Within transition-state theory on r2SCAN+rVV10 (no better than guessing on published processes), the initial uptake of HfCl4 after the inhibitor (dimethylamino)trimethylsilane (100 Pa; a full layer wherever it stays) on bare Mo(110) versus amorphous SiO2 with 4.1 OH per nm² (precursor at 10 Pa) (remark: this method missed its lab check on sticking probabilities; first steps on ideal surfaces, not a film's selectivity; one patch of a glass that a learned potential made; the slab has a lower form; this approach missed its lab check on selectivity; uptake on Mo(110) is rough; uptake on SiO2 may be too high) is found to have an orders of magnitude by which uptake on Mo(110) is faster than on SiO<sub>2</sub> at 150 °C of 10.4 and an orders of magnitude by which uptake on Mo(110) is faster than on SiO<sub>2</sub> at 250 °C of 8.5.